Computed values

Task: estimate the LC-ωPBE-D3(BJ)/SMD//B3LYP-D4 result for aqueous Si–N hydrolysis of the Si(NH2)2(OH)-NHSiH3 cluster model of SiN_x with water as the attacking species (6 additional explicit water molecules, pure water, associative mechanism) (remark: this method missed its lab check).
Answer: ΔG(INT5, adduct) at 25 °C relative to separated reactants 4.1 kJ/mol and ΔGPC relative to isolated reactants (T = 25 °C) -47.9 kJ/mol